Calculated properties

HSE06 on a learned potential's paths run on monoclinic InNbO₄, V_In migration, ion charge: 3, path: the easiest finished: migration barrier = 2.26 eV
r²SCAN run on CdTe, As migration by the interstitial mechanism, zinc-blende, charge -1 (remark: this method missed its lab check) finished: migration barrier (in all three dimensions) = 0.53 eV
HSE run on gallium phosphide GaP, interstitial vanadium diffusion, zinc-blende, charge state +2, unpaired electrons: 3 finished: migration barrier (in all three dimensions) = 1.65 eV
RPA+ on r2SCAN's orbitals run on zinc sulfide ZnS, interstitial manganese (Mnᵢ) diffusion, zinc-blende, charge state +2, unpaired electrons: 5 (remark: this method missed its lab check) finished: migration barrier (in all three dimensions) = 0.86 eV
RPA+ on r2SCAN's orbitals run on aluminum oxide Al₂O₃, interstitial iron (Feᵢ) diffusion, θ-phase, charge state +1, unpaired electrons: 3 (remark: this method missed its lab check) finished: migration barrier (along [0 1 0]) = 0.23 eV
HSE run on Si, F migration by the interstitial mechanism, diamond-cubic, charge +1 (remark: At the lowest form or the saddle a carrier is only weakly bound, and spreads over much of the supercell; not checked against measurements) finished: migration barrier (in all three dimensions) = 2.03 eV
CCSD(T) embedded in RPA+ run on hafnium oxide HfO₂, V_O migration, polar orthorhombic, charge state +2 (remark: not checked against measurements) finished: migration barrier (one hop, over the second shortest distance, 2.54 Å) = 0.54 eV
CCSD(T) embedded in RPA+ run on BN, interstitial silver (Agᵢ) diffusion, hexagonal, charge state 0, unpaired electrons: 1 (remark: The program warned of lost_moment; this method missed its lab check) finished: migration barrier (within the (0 0 1) plane) = 0.04 eV